{"formula": "hexagonal YTlSeTe", "sg": "P6̄m2", "case": "neutral selenium monovacancy, 32-atom cell, from the pure elements", "xc": "PBEsol", "ΔEf [eV]": 3.91}